First-principles data

Mg3Ti5 (No. 65) by PET-OMAD-S (machine-learned potential) → bulk modulus 78 GPa
CuV5 (No. 123) by r²SCAN+rVV10 → average DOS within approximately ±0.2 eV of the Fermi level 1.242 states/eV per atom
SnCdSeTe, ultrathin sheet, under an in-plane biaxial strain of -1% by WC → calculated E_gap 0.16 eV
C4H6O2 (No. 43) by TM → me* 1.64 mₑ